Simulation summary

## SiO2 (amorphous, surface OH: 4.1 nm⁻²), band of the skeletal bend at CH bonded to two C and Ru (mixed with the bend of CH bonded to two C and Ru; skeletal bend at Ru bonded to five C and two O; one mode per cell) at the reacting site before the step O-H* + O-Ru(C5H5)* → (O)2Ru* + CpH (earlier: RuCp2 binds at O-H and loses Cp as CpH), 1.5 nm² cell
rev-vdW-DF2 results
remark: such values missed their lab check in r2SCAN+rVV10; one small patch, and a learned potential made the glass
harmonic wavenumber: 801 cm-1